{"formula": "amorphous InGaZnO4 (cooled at 270 K/ps)", "case": "Ga atom (bonded to 6 O; 3.53 Å from the defect) at an O vacancy holding one H (charge -1; as H on metal; the missing O was bonded to 2 In and 2 Zn; nearest metals Zn at 1.7 Å, Zn at 1.9 Å, In at 2.7 Å, In at 2.7 Å and Ga at 3.2 Å)", "xc": "r2SCAN meta-GGA", "remark": "such values missed their lab check; a learned potential made the glass; metals trap two of the electrons, and in HSE06 such forms are almost never as stable as charge +1; includes a lasting rearrangement of the glass; the sign means little, as η is near 1", "gallium-71 quadrupolar coupling C_Q [MHz]": 4.2, "quadrupole asymmetry parameter η": 0.95}